We ran vdW-DF2 on Pd replacing Cu (PdCu) in SrCuBi in P6_3/mmc (1 in 8) and found that its substitution energy E_sub is -0.59 eV. When SiO2 (silica) in C2/m is calculated with HSE06 (remark: doubtful: it includes the strain energy of another functional's geometry), the formation energy is -2.92 eV atom⁻¹. As measured, SiO2 (alpha, P3121) has a formation enthalpy of -910.94 kJ/mol (298 K).